Formula	System	Theory	Remark	Result
one fluorine atom on free-standing single-layer hexagonal BN containing a single nitrogen vacancy	the two faces of the relaxed defect are inequivalent, one labelled upper	transition-state theory on HSE06-D3(BJ) on r²SCAN+rVV10 geometries	not checked against measurements; only between two bound sites, not for getting free; leaving the opening costs more; rough, by a factor of ten or more; no tunnelling	log10 of the penetration rate constant in s⁻¹ from the landing site when arriving from above, 25 °C -48.4; log10 of the penetration rate constant in s⁻¹ from the landing site when arriving from above, 400 °C -14.4
one H atom on free-standing monolayer 1H-MoS2 with one S vacancy in the upper face	-	transition-state theory on r²SCAN+rVV10	not checked against measurements; rough, by a factor of ten or more; no tunnelling	log10 of the penetration rate constant in s⁻¹ from the landing site when arriving from above, 25 °C -22.8; log10 of the prefactor for crossing the barrier through the sheet in s⁻¹ (from where it lands from above, 25 °C) 12.5; log10 of the penetration rate constant in s⁻¹ from the landing site when arriving from above, 400 °C -2.9; log10 of the prefactor for crossing the barrier through the sheet in s⁻¹ (from where it lands from above, 400 °C) 12.8
single P atom on free-standing 1H-WSe2 (monolayer), two Se vacancies, one per face, at the shortest possible distance	-	transition-state theory on HSE06-D3(BJ) on r²SCAN+rVV10 geometries	not checked against measurements; bonds of the sheet break open; only between two bound sites, not for getting free; leaving the opening costs more; rough, by a factor of ten or more; no tunnelling	log10 of the jump frequency in s⁻¹ from the landing site over the through-membrane barrier at 25 °C -7.9; log10 of the jump frequency in s⁻¹ from the landing site over the through-membrane barrier at 400 °C 3.6
one Br atom on free-standing graphene with a divacancy whose 4 rim atoms each carry one H	-	transition-state theory on HSE06-D3(BJ) on r²SCAN+rVV10 geometries	not checked against measurements; the atom probably desorbs more easily than it passes; rough, by a factor of ten or more; no tunnelling	log10 of the jump frequency in s⁻¹ from the landing site over the through-membrane barrier at 25 °C -66.8; log10 of the jump frequency in s⁻¹ from the landing site over the through-membrane barrier at 400 °C -23.2
one Cl atom on free-standing monolayer h-BN with a six-atom pore (one ring) whose 6 edge atoms are each terminated by one H	-	transition-state theory on r²SCAN+rVV10	not checked against measurements; rough, by a factor of ten or more; no tunnelling	log10 of the jump frequency in s⁻¹ from the landing site over the through-membrane barrier at 25 °C 0.6; log10 of the prefactor for crossing the barrier through the sheet in s⁻¹, from where it lands, 25 °C 12.9; log10 of the jump frequency in s⁻¹ from the landing site over the through-membrane barrier at 400 °C 7.4; log10 of the prefactor for crossing the barrier through the sheet in s⁻¹, from where it lands, 400 °C 12.9
one Si atom on free-standing monolayer h-BN with a single B vacancy whose 3 rim atoms are replaced by O	-	transition-state theory on HSE06-D3(BJ) on r²SCAN+rVV10 geometries	not checked against measurements; bonds of the sheet break open; the atom probably desorbs more easily than it passes; rough, by a factor of ten or more; no tunnelling	log10 of the jump frequency in s⁻¹ from the landing site over the through-membrane barrier at 25 °C -24.4; log10 of the jump frequency in s⁻¹ from the landing site over the through-membrane barrier at 400 °C -3.9
single Se atom on free-standing 1H-WS2 (monolayer), two S vacancies, one per face, at the shortest possible distance	-	transition-state theory on RPBE-D3(0) on r²SCAN+rVV10 geometries	not checked against measurements; bonds of the sheet break open; assumes that the spin changes freely; rough, by a factor of ten or more; no tunnelling	log10 of the jump frequency in s⁻¹ from the landing site over the through-membrane barrier at 25 °C -63.2; log10 of the jump frequency in s⁻¹ from the landing site over the through-membrane barrier at 400 °C -21.0
one O atom on free-standing monolayer 1H-WSe2 with two Se vacancies, one in each face and as close as they can be	-	transition-state theory on HSE06-D3(BJ) on r²SCAN+rVV10 geometries	not checked against measurements; bonds of the sheet break open; only between two bound sites, not for getting free; assumes that the spin changes freely; leaving the opening costs more; rough, by a factor of ten or more; no tunnelling	log10 of the jump frequency in s⁻¹ from the landing site over the through-membrane barrier at 25 °C -11.7; log10 of the jump frequency in s⁻¹ from the landing site over the through-membrane barrier at 400 °C 2.2
single S atom on free-standing 1L h-BN with a four-atom vacancy of one B plus its three first neighbours	-	transition-state theory on r²SCAN+rVV10	not checked against measurements; bonds of the sheet break open; only between two bound sites, not for getting free; leaving the opening costs more; rough, by a factor of ten or more; no tunnelling	log10 of the jump frequency in s⁻¹ from the landing site over the through-membrane barrier at 25 °C 4.8; log10 of the prefactor for crossing the barrier through the sheet in s⁻¹, from where it lands, 25 °C 12.5; log10 of the jump frequency in s⁻¹ from the landing site over the through-membrane barrier at 400 °C 9.1; log10 of the prefactor for crossing the barrier through the sheet in s⁻¹, from where it lands, 400 °C 12.6
one Se atom on free-standing graphene with a divacancy whose 4 rim atoms are replaced by O	-	transition-state theory on RPBE-D3(0) on r²SCAN+rVV10 geometries	not checked against measurements; bonds of the sheet break open; the atom probably desorbs more easily than it passes; rough, by a factor of ten or more; no tunnelling	log10 of the jump frequency in s⁻¹ from the landing site over the through-membrane barrier at 25 °C -24.9; log10 of the jump frequency in s⁻¹ from the landing site over the through-membrane barrier at 400 °C -4.4
single Br atom on free-standing 1H-MoS2 (monolayer), two S vacancies, one per face, at the shortest possible distance	-	transition-state theory on RPBE-D3(0) on r²SCAN+rVV10 geometries	not checked against measurements; bonds of the sheet break open; new bonds form within the sheet; the atom probably desorbs more easily than it passes; rough, by a factor of ten or more; no tunnelling	log10 of the jump frequency in s⁻¹ from the landing site over the through-membrane barrier at 25 °C -55.9; log10 of the jump frequency in s⁻¹ from the landing site over the through-membrane barrier at 400 °C -17.8
single He atom on a pristine freestanding 1H-MoTe2 monolayer	-	transition-state theory on r²SCAN+rVV10	not checked against measurements; rough, by a factor of ten or more; no tunnelling	log10 of the through-sheet barrier-crossing rate (s⁻¹ per pore, from the gas phase at 1 bar, 25 °C) -57.5; common logarithm of the kinetic prefactor in s⁻¹ for transmission through one opening from gas at 1 bar and 25 °C 6.1; log10 of the through-sheet barrier-crossing rate (s⁻¹ per pore, from the gas phase at 1 bar, 400 °C) -21.7; common logarithm of the kinetic prefactor in s⁻¹ for transmission through one opening from gas at 1 bar and 400 °C 6.5